Computed values

## hexagonal Zr2CBi [P63/mmc]
r2SCAN, for its lowest face results
specific surface energy: 1.06 J m-2
work function Φ: 4.70 eV

## trigonal Os2PbO6 [P-31m]
r2SCAN, for its lowest face results
specific surface energy: 0.40 J m-2
surface ionization energy: 4.56 eV

## rock-salt niobium monocarbide [Fm-3m]
r2SCAN, for its lowest face results
specific surface energy: 1.54 J m-2
work function Φ: 3.65 eV
expt.: work function = 3.8 eV

## orthorhombic Zn4Pt4La3 [Immm]
r2SCAN+rVV10, for its lowest face results
specific surface energy: 1.21 J m-2
work function Φ: 3.01 eV

## hexagonal SnAlMg14 [P-6m2]
r2SCAN, for its lowest face results
specific surface energy: 0.51 J m-2
work function Φ: 3.66 eV

## Dy4S3Br [P63/mmc]
r2SCAN, for its lowest face results
specific surface energy: 0.11 J m-2
work function Φ: 3.75 eV

## cubic ZrMg6S8 [Fm-3m]
r2SCAN, for its lowest face results
specific surface energy: 0.51 J m-2

## monoclinic AlLi4SbO6 [C2]
r2SCAN, for its lowest face results
specific surface energy: 1.00 J m-2
surface ionization energy: 4.65 eV

## Hf5Si3N [P63/mcm]
r2SCAN, for its lowest face results
specific surface energy: 2.02 J m-2
work function Φ: 3.77 eV